Within r²SCAN, Sc<sub>3</sub>As<sub>2</sub>Se (Immm) is found to have an unscreened Drude ħω_p of 4.12 eV, an unscreened plasma energy (minimum over polarisation directions) of 4.00 eV, a lowest plasmon energy of 1.11 eV, an above-plasmon transparency window width of 0.00 eV, an absorptance averaged over the solar spectrum in the opaque limit of 61 % and a T<sub>lum</sub> (film thickness 10 nm) of 44 %.
Within r²SCAN, the Ba-Sr-Ir-Pt compound Ba<sub>2</sub>Sr<sub>6</sub>IrPt (Fm-3m) is found to have an unscreened Drude ħω_p of 2.58 eV, a lowest plasmon energy of 5.58 eV, a LSPR quality factor −ε′/ε″ (λ = 633 nm) of 0.00, an absorptance averaged over the solar spectrum in the opaque limit of 49 %, a T<sub>lum</sub> (film thickness 10 nm) of 36 % and an average interband ε₂ between 800 and 2500 nm of 21.
the Ca-In compound Ca<sub>2</sub>In<sub>3</sub> (Fdd2) was studied in r²SCAN, where its unscreened Drude ħω_p equals 3.18 eV, its unscreened plasma energy (minimum over polarisation directions) equals 2.81 eV, its lowest plasmon energy equals 11.13 eV, its LSPR quality factor −ε′/ε″ (λ = 633 nm) equals 0.67, its absorptance averaged over the solar spectrum in the opaque limit equals 35 % and its T<sub>lum</sub> (film thickness 10 nm) equals 27 %.
Within r²SCAN, Hf<sub>4</sub>C<sub>2</sub>BiP (P-6m2) is found to have an unscreened Drude ħω_p of 3.92 eV, an unscreened plasma energy (minimum over polarisation directions) of 1.64 eV, a lowest plasmon energy of 19.63 eV, a LSPR quality factor −ε′/ε″ (λ = 633 nm) of 0.17, an absorptance averaged over the solar spectrum in the opaque limit of 42 % and a T<sub>lum</sub> (film thickness 10 nm) of 29 %.
Within r²SCAN, La4Ir2Sn (Cmcm) is found to have an unscreened Drude ħω_p of 2.00 eV, an unscreened plasma energy (minimum over polarisation directions) of 1.62 eV, a lowest plasmon energy of 11.74 eV, an absorptance averaged over the solar spectrum in the opaque limit of 48 %, a T<sub>lum</sub> (film thickness 10 nm) of 26 % and a hyperbolic bandwidth of 0.00 eV.
Within r²SCAN, LaMg3Ge2 (C2/m) is found to have an unscreened Drude ħω_p of 2.85 eV, an unscreened plasma energy (minimum over polarisation directions) of 2.41 eV, a lowest plasmon energy of 13.21 eV, an absorptance averaged over the solar spectrum in the opaque limit of 44 %, a T<sub>lum</sub> (film thickness 10 nm) of 22 % and a hyperbolic bandwidth of 0.00 eV.
Within r²SCAN, the Hf-Ag-Zn compound HfAg<sub>3</sub>Zn<sub>12</sub> (P4/mmm) is found to have an unscreened Drude ħω_p of 5.77 eV, an unscreened plasma energy (minimum over polarisation directions) of 3.59 eV, a lowest plasmon energy of 12.31 eV, a LSPR quality factor −ε′/ε″ (λ = 633 nm) of 0.60, an absorptance averaged over the solar spectrum in the opaque limit of 26 % and a T<sub>lum</sub> (film thickness 10 nm) of 15 %.
NiPd4Al5 (P4/mmm) was studied in r²SCAN, where its unscreened Drude ħω_p equals 7.57 eV, its unscreened plasma energy (minimum over polarisation directions) equals 7.12 eV, its lowest plasmon energy equals 18.16 eV, its LSPR quality factor −ε′/ε″ (λ = 633 nm) equals 1.6, its absorptance averaged over the solar spectrum in the opaque limit equals 29 % and its T<sub>lum</sub> (film thickness 10 nm) equals 64 %.
Within r²SCAN, the V-Mn-Ru compound V<sub>5</sub>Mn<sub>4</sub>Ru (P4/mmm) is found to have an unscreened Drude ħω_p of 3.94 eV, an unscreened plasma energy (minimum over polarisation directions) of 3.60 eV, a lowest plasmon energy of 12.42 eV, an absorptance averaged over the solar spectrum in the opaque limit of 43 %, a T<sub>lum</sub> (film thickness 10 nm) of 22 % and a hyperbolic bandwidth of 0.00 eV.
the Sc-Ru-Cu compound Sc<sub>3</sub>RuCu<sub>2</sub> (Cmmm) was studied in r²SCAN, where its unscreened Drude ħω_p equals 4.33 eV, its unscreened plasma energy (minimum over polarisation directions) equals 4.22 eV, its lowest plasmon energy equals 12.80 eV, its absorptance averaged over the solar spectrum in the opaque limit equals 41 %, its T<sub>lum</sub> (film thickness 10 nm) equals 36 % and its hyperbolic bandwidth equals 0.00 eV.
Within r²SCAN, strontium calcium palladium arsenide (SrCaPd<sub>5</sub>As<sub>2</sub>) (P4/mmm) is found to have an unscreened Drude ħω_p of 4.32 eV, an unscreened plasma energy (minimum over polarisation directions) of 4.17 eV, a lowest plasmon energy of 11.86 eV, a LSPR quality factor −ε′/ε″ (λ = 633 nm) of 0.08, an absorptance averaged over the solar spectrum in the opaque limit of 41 % and a T<sub>lum</sub> (film thickness 10 nm) of 34 %.
the Ag-Ga-Sn compound Ag<sub>2</sub>Ga<sub>10</sub>Sn (Fmmm) was studied in r²SCAN, where its unscreened Drude ħω_p equals 6.84 eV, its unscreened plasma energy (minimum over polarisation directions) equals 5.88 eV, its lowest plasmon energy equals 13.21 eV, its LSPR quality factor −ε′/ε″ (λ = 633 nm) equals 1.7, its absorptance averaged over the solar spectrum in the opaque limit equals 13 % and its T<sub>lum</sub> (film thickness 10 nm) equals 11 %.